DFT results

r2SCAN+rVV10 gives Y₂MoRu₃ [No. 194] a shear modulus of elasticity of 34 GPa and a tensile modulus of 96 GPa.